## VScC2(11-20) slab (R-3m, No. 166), slab thickness = 6.1 Å
DFT (PBE) results
surface energy σ: 2.30 J/m2

## CuPt-type In0.5Al0.5P(11-20) slab, slab thickness = 6.1 Å
DFT-LDA results
remark: doubtful: it includes the strain energy of another functional's geometry
surface energy σ: 0.97 J/m2